formula  space group  case  method  remark  result  measured
TaNbGe  I4mm, tetragonal  same cell size and shape as TaNbSn  rVV10  -  density of states within about 0.2 eV of the Fermi level 0.550 states/eV per atom; mean Fermi velocity 4.394 10⁵ m/s  -
LuYO3  P2/m  -  r2SCAN  -  volume 13.1 Å³/atom  -
SiC  Pmm2  -  HSE06  -  calculated band gap 1.33 eV  SiC (4H, P63mc): band gap = 3.26 eV (indirect)
ScAgCuZn  F-43m, cubic  -  PET-MAD-S 1.6 (machine-learned potential)  -  bulk modulus 93 GPa  -
Nb2IrPt5  I4/mmm, tetragonal  -  LDA (VWN)  -  density of states within about 0.4 eV of the Fermi level 0.943 states/eV per atom  -
Y2SiS  C2/m  -  HSE06  -  density of states within about 0.4 eV of the Fermi level 0.161 states/eV per atom; highest zone-centre vibration of the computed cell 310.6 cm⁻¹  -
InAuSb2  Pmm2, orthorhombic  -  PBEsol  -  calculated band gap 0.00 eV  -
CuAg2C3N3S3  Cm, monoclinic  +1.2% isotropic strain within the (001) plane  PBEsol  -  energy relative to the unstrained cell 0.900 meV/atom; mean in-plane stress, positive in tension 0.601 GPa  -
VSn2S5Se  P3m1, trigonal  same cell size and shape as ZrSn2S5Se  HISS  -  calculated band gap 0.00 eV  -
In2GaAl3As6  P31m, trigonal  -  PBEsol  -  formation energy -0.32 eV/atom  -
Cs2Ac2Se3S  Pm  -  PBEsol  -  shear modulus (Hill average) 17.75 GPa; Young's modulus (Hill average) 45.15 GPa; highest zone-centre vibration of the computed cell 193.3 cm⁻¹; energy of mixing from CsAcS2 and CsAcSe2 in the R-3m structure 2.926 meV/atom; Poisson's ratio (Hill average) 0.272; longitudinal speed of sound in a polycrystal 3.172 km/s  -
VIr  P2_1/m, monoclinic  -  PET-OMAD-S (machine-learned potential)  doubtful  formation energy -0.50 eV/atom  -
CdGa2Se4  P-42m  on the lattice of ZnGa2Se4  HISS  -  calculated smallest direct gap 2.644 eV  unstrained CdGa2Se4 (I-4): smallest direct gap = 2.41 eV (optical absorption)
ordered Ga0.75Al0.25As0.25Sb0.75  Pmm2, orthorhombic  -  PBEsol  -  formation energy -0.17 eV/atom  -
VNi  P4/mmm, tetragonal  -  r2SCAN  -  volume 11.6 Å³/atom  -
NaLuRuH6  F-43m, cubic  -  HSE06  -  calculated smallest direct gap 4.094 eV  -
ZrIrZnIn  F-43m, cubic  uniaxial [110] strain of -1%  HSE06  doubtful: differences from other cells or methods may come from unequal k-meshes, smearings or other settings  lowest optical phonon at the zone centre (negative if imaginary) 99.42 cm⁻¹  -
Cu3Au-type VIr3  -  -  HSE06  -  calculated band gap 0.00 eV  -
CsCl-type CoSi  Pm-3m  +6.75% shear strain between [001] and [110]  r2SCAN+SOC  -  magnetic moment 0.45 μB/atom  -
Mo4W5  P-3m1, trigonal  +3% shear, axes [1-100] and [0001]  HISS+SOC  -  density of states within about 0.2 eV of the Fermi level 0.283 states/eV per atom; energy relative to the unstrained cell 7.901 meV/atom; shear stress 5.564 GPa  -
Ba2Br5  Ibam, orthorhombic  -  HSE06  -  density of states within about 0.4 eV of the Fermi level 0.163 states/eV per atom  -
Au2In2SnSb  R3m  -  SevenNet-l3i5 (machine-learned potential)  -  volume 25.8 Å³/atom  -
Mo4GaGe  P4/mmm, tetragonal  -  rSCAN  doubtful: it includes the strain energy of another functional's geometry  formation energy -0.07 eV/atom  -
Cd3Ga3Sb3SeS2  Cm  -  r2SCAN  -  lattice constant a 7.416 Å; lattice constant b 12.85 Å; lattice constant c 7.403 Å; density 5.269 g/cm³; mean distance to the nearest neighbour 2.497 Å; β of the conventional cell 109.5 °  -
ordered Mg0.2Zn0.8S  I-4m2, tetragonal  -  HSE06  -  calculated smallest direct gap 3.538 eV  -
HfPtSi  Imm2, orthorhombic  -  r2SCAN  -  density 13.51 g/cm³; mean distance to the nearest neighbour 2.552 Å; lattice constant a 4.069 Å; lattice constant b 6.734 Å; lattice constant c 7.208 Å; shortest distance from Pt to another atom 2.391 Å  -
VMn2Si  Fm-3m  at 7.5 GPa  HISS  -  density of states within about 0.2 eV of the Fermi level 0.527 states/eV per atom; mean Fermi velocity 3.607 10⁵ m/s  -
In7N3Sb4  R3, rhombohedral  -  AM05  -  density of states within about 0.4 eV of the Fermi level 0.222 states/eV per atom  -
Sb2SnSe5  P1, triclinic  -1.6% isotropic strain within the (001) plane  rev-vdW-DF2  -  calculated band gap 1.18 eV  -
Ga3NSbAs  Cc, monoclinic  -  PBEsol  -  formation energy -0.12 eV/atom  -
InAl4N5  R-3m  at 4 GPa  PBEsol  without LO-TO splitting  highest zone-center phonon 804 cm-1  -
BaCl2  P-62m  -  HSE06  -  calculated band gap 5.80 eV  -